Simulation summary

ωB97M-V//ωB97X-D3(BJ) predicts that gaseous CHF2CF2CH2F (name: 1,1,2,2,3-pentafluoropropane) has a F 2p character of the orbital vacated on vertical ionization of 52 %, a C 2p character of the orbital vacated on vertical ionization of 35 %, a H 1s character of the orbital vacated on vertical ionization of 8 %, a fraction of the vertically ionized orbital outside the occupied free-atom shells of 4 % and a r_rms (ionized orbital, vertical ionization) of 1.8 Å.